Calculated properties

| crystal | system | functional | remark | result |
|---|---|---|---|---|
| dissociation of adsorbed O₂ into 2 O adatoms on Rh(111) with PF₃ preadsorbed at 3.0 nm⁻² | 1.01 nm² cell | harmonic transition-state theory on rev-vdW-DF2 | this method missed its lab check on clean surfaces' barriers; any barrier to entering the layer is left out | log10 of the unblocked reaction probability per gas-surface encounter at 300 °C (no blocking by the layer) 0.0 |
| SiO₂(101) (α-cristobalite, 4.9 single silanols/nm²) | loss peak (mostly the O-H stretch of weakly hydrogen-bonded OH bonded to Si; the lower in wavenumber of 2 such) in the infrared difference spectrum (after less before, reacting groups only, field normal to the surface, 20 cm-1 line width) of the step O-H* + Ir(EtCp)(cod) → O-Ir(cod)* + EtCpH (cod = 1,5-cyclooctadiene), 1.6 nm² cell | r²SCAN+rVV10 | such values missed their lab check in r2SCAN+rVV10; the product may have lower forms | harmonic frequency 3697 cm^-1 |
| Ge(100)-(2×1), with one I on each dimer atom | etch step (*Ge)2(*GeI)GeI + HI(g) → (*Ge)(*GeI)GeI2 + *GeH (HI breaking the Ge-Ge back bond), 1.28 nm² cell | transition-state theory on rev-vdW-DF2//r²SCAN+rVV10 | r2SCAN+rVV10 missed its lab check on barriers; a higher saddle may lie on the way; a lower path may exist | log10 of the reaction rate per free site in s⁻¹ from the gas phase at 1 Torr and 25 °C -27.0; log10 of the reaction rate per free site in s⁻¹ from the gas phase at 1 Torr and 250 °C -14.1; log10 of the reaction rate per free site in s⁻¹ from the gas phase at 1 Torr and 600 °C -7.1; log10(k/s⁻¹) for barrier crossing from the adsorbed state at 25 °C -21.2; log10(k/s⁻¹) for barrier crossing from the adsorbed state at 250 °C -7.1 |
| dissociation of gaseous Sb(NCO)₃ into Sb(NCO)₂ and NCO | - | CCSD(T)//ωB97X-D3(BJ) | not checked against measurements | bond dissociation energy (BDE) at 0 K 3.46 eV |
| a 3-atom Nb cluster on bare GaN(10-10) | lowest form found, unreacted with the surface | rev-vdW-DF2 | the same calculation in r2SCAN+rVV10 missed its lab check; the intact adatom is only metastable; the flat form isn't level | binding energy per atom relative to isolated adatoms (positive = bound) 0.24 eV |
| ferroelectric t-PbTiO₃(001) (space group P4mm) between O-terminated IrO₂(110) electrodes in short circuit | 11 cation planes thick, ending in TiO2, rutile IrO2 strained to fit the film, abrupt single-domain model | r²SCAN+rVV10 | not checked against measurements | mean out-of-plane polar cation–anion displacement δz in the bulk crystal 0.41 Å |
| CH₃O* dissociating to CH₃* + O* on Al/Cu-terminated θ-CuAl₂(101) | - | harmonic transition-state theory on r²SCAN+rVV10//rev-vdW-DF2 | the same calculation in rev-vdW-DF2 missed its lab check on barriers | 200 °C forward rate constant, log10(k/s⁻¹) -0.7; 300 °C forward rate constant, log10(k/s⁻¹) 1.8; 400 °C forward rate constant, log10(k/s⁻¹) 3.6; lg(k_rev/s⁻¹) at 300 °C, site-normalised, unit coverages -11.6 |
| initial complex formed between Nb(NH₂)₂F₃ and NH₃ in the gas phase before protolytic cleavage to Nb(NH₂)₃F₂ and HF | singlet | ωB97M-V//ωB97X-D3(BJ) | not checked against measurements | enthalpy relative to the separated reactants at 298 K -76.7 kJ/mol |